Calculated properties

crystal; space group; system; theory; remark; result
demicheleite-(Br) (BiSBr); Pnma, no. 62; +1.5% biaxial strain in the (100) plane; PBE+D3; -; "energy relative to the unstrained cell 2.238 meV/atom; mean in-plane stress, positive in tension 0.807 GPa"
Cd2ZnSeTe2; P3m1; -; DFT-PBEsol; -; mean electron mass 0.05 m_e
rhombohedral ScIn3O6; R3, no. 146; -; r2SCAN+rVV10; doubtful; hole mass (harmonic mean over directions) 1.994 m_e
Al2TeI2; -; sheet; PW91; -; work function 3.87 eV